## Mg3ZnO4 (space group P4/nmm, no. 129), (1 0 0) surface plane, film 6.0 angstroms in thickness
PBEsol+D3(BJ) results
ionisation energy: 4.39 eV

## La4PtSeTe2 (space group Imma, no. 74)
r2SCAN+SOC results
calculated bandgap: 0.00 eV

## Ti6Bi2N, (0001) slab, thickness ≈ 14 Å, indices referred to the ordered cell, As substituted for the outermost Bi
r²SCAN results
spin polarisation in the vicinity of the Fermi level: 10.36 %
largest single-site spin moment (m_max): 0.987 Bohr magnetons

## Si3Ge4 (space group C2/m, no. 12)
r²SCAN results
average distance d_avg from Si to the 4 nearest atoms: 2.397 Å

## Hf4SnS3Se7 (space group P3m1, no. 156)
PET-OMat-S+D3(BJ) (machine-learned potential) results
bulk modulus K: 38 GPa

## CaPdAlSi2 (space group I-4m2, no. 119), (1 0 0) surface plane, film 4.1 angstroms in thickness
r²SCAN results
workfunction: 3.91 eV

## PdNiF6 (space group R-3, no. 148), (11-20) surface plane, film 4.9 angstroms in thickness
HSE06 results
γ_surf: 0.53 J/m2

## Ca2SeTe (space group P4/mmm, no. 123), As atom occupying a Se lattice site, dopant: As, 25%
HSE06 results
calculated widest band gap in the vicinity of the Fermi level: 1.108 eV
calculated highest occupied to lowest unoccupied eigenvalue gap: 0.000 eV
total spin magnetic moment of the cell: 1 Bohr magnetons

## Na3WO3F3 (space group R3, no. 146)
HSE06 results
calculated bandgap: 5.74 eV

## Ca3LaTi4O12 (space group Pm, no. 6), S atom occupying an O lattice site (site 4 of 8), 1 out of 24
r2SCAN+D3(BJ)-ATM results
substitution energy E_sub: 4.50 eV

## TaWMo2Se8 (space group Cm, no. 8), neutral Mo-on-Se antisite defect (site 8 of 8), 24 atoms per supercell, pure elements as reference
OFR2 results
remark: doubtful: it includes the strain energy of another functional's geometry
formation energy: 3.91 eV

## Pb4SSeTe2 (space group Cm, no. 8), (0 1 0) surface plane, film 4.4 angstroms in thickness
sX-LDA results
calculated minimum direct band gap: 1.587 eV